Calculated properties

N [C2221], at 0.5 GPa by LDA -> cell volume per atom 16.2 Å^3/atom
Mg2SnSiN4 [I-4], -4.5% biaxial strain in the (001) plane by r2SCAN -> ε(0) 8.5
MgCdZn2O4 [R3m, No. 160], uniaxial [0001] strain of -1% by MACE-MPA-0 (machine-learned potential) -> strain energy 0.659 meV per atom, axial stress under uniaxial loading (tensile positive) -1.572 GPa
Ni4IrCu2 [C2/m] by HSE06 (remark: without LO-TO splitting) -> highest-frequency Γ mode without LO–TO splitting 274 cm-1
Sr2BiSbO2S3 [P-1], P-1 order with 80% unlike pairs by vdW-DF-C09 (remark: doubtful: it includes the strain energy of another functional's geometry) -> energy relative to the Cm ordering 1.156 meV per atom
Ti2Te3 [R-3, No. 148], under biaxial strain of +3% in the (10-10) plane, other dimensions fixed by HSE06 -> density of states within about 0.2 eV of the Fermi energy 0.501 states/eV per atom, strain energy 17.35 meV per atom, average in-plane stress (tensile positive) 3.472 GPa
Sr3SiH2 [Cmcm, No. 63] by r2SCAN -> directionally averaged hole effective mass (harmonic mean) 0.886 m_e
ordered W0.5Mo0.5Co [P4/mmm, No. 123] by PBEsol -> lowest q = 0 optical phonon frequency ν_opt (minus sign if imaginary) 126.4 cm-1
Sc3Ga [I4/mmm, No. 139] by rMS-RPBEl -> E_f -0.27 eV atom⁻¹
LiAg2Cl3 [Cmmm, No. 65] by PBEsol (remark: doubtful: it relaxed to a cell whose proportions differ from the given one's by over 8%) -> calculated bandgap energy 1.02 eV
Mo5Cr3 [P4/mmm, No. 123] by PBEsol -> E_f 0.07 eV atom⁻¹
Gd4SnPTe2 [P2/m], P2/m order with 46% unlike pairs by PBEsol -> cell volume per atom 27.6 Å^3/atom
AuBiTe [C2/c, No. 15], under biaxial strain of +2.4% in the (001) plane, other dimensions fixed by HSE06 -> calculated smallest valence-to-conduction band gap at the same k-point 0.817 eV, strain energy 6.327 meV per atom, average in-plane stress (tensile positive) 1.329 GPa
SrFeCr2O8 [P-3m1, No. 164], uniaxial [11-20] strain of +1% by r2SCAN -> total magnetic moment per atom 0.33 μ_B/atom
YGe2 [I4_1/amd, No. 141], under biaxial strain of +2% in the (001) plane, other dimensions fixed by HSE06 -> calculated bandgap energy 0.00 eV; vs measured: unstrained YGe2 (Cc (tetragonal), I41/amd): band gap = 0 eV (a metal, no gap)
C2N2S3 [Pnma, No. 62], at 4 GPa by rev-vdW-DF2 -> directionally averaged hole effective mass (harmonic mean) 2.035 m_e